Calculated properties

At the HSE06@PBE level, Li2O (Fm-3m) (-1.6% biaxial strain in the (111) plane) shows a calculated minimum direct energy gap of 7.248 eV. At the MACE-MPA-0 (machine-learned potential) level, ordered Ni2Ti0.5Zr0.5Si2 (#65) shows a formation energy per atom of -0.8 eV per atom. At the PBEsol level, an ultrathin sheet of RuFeCSe (in the unit cell of RuFeCTe) shows a net magnetization of 0.4 Bohr magnetons per atom. According to PET-OMAD-S (machine-learned potential), Mg2AsBr (#160) (at 2 GPa) has a lowest zone-center optical phonon frequency (negative if imaginary) of 46.80 cm-1. According to HSE06@PBE, tetragonal bismuthyl chloride (remark: doubtful: the step to a band edge, which was taken from another method's bands, may not hold here) has a calculated band gap of 3.6 eV. Experiment gives BiOCl (P4/nmm) a band gap of 3.2 eV (tetragonal). According to HSE06@PBE, Zr2O3S (#25) (in the unit cell of Zr2O3Se) has a calculated band gap of 3.2 eV. At the PET-OMat-S (machine-learned potential) level, CrTi2HfN4 (P2/m) shows a formation energy per atom of -1.4 eV per atom. At the PBEsol level, In2AlP3 (P3m1) shows a formation energy per atom of -0.3 eV per atom.